- hexagonal Y₃RuTl₃Ge₂ in P6̄2m: hybrid DFT (HSE06) V/N 22.7 Å^3/atom
- trigonal Cd₃HfRh₈ in P3m1: MS-B86bl DOS within ~0.4 eV of EF 0.730 states/eV per atom